First-principles data

GGA-PBEsol gives the monoclinic ordered PtGe0.5Si0.5(001) surface (space group P21/c) (slab thickness = 3.7 Å) a specific surface energy of 1.14 J/m².